- ScRuAl [Imma, no. 74]: r2SCAN meta-GGA V/N 16.6 Å^3/atom
- BaSrBiAt [R3m, no. 160]: r2SCAN+rVV10 V/N 44.5 Å^3/atom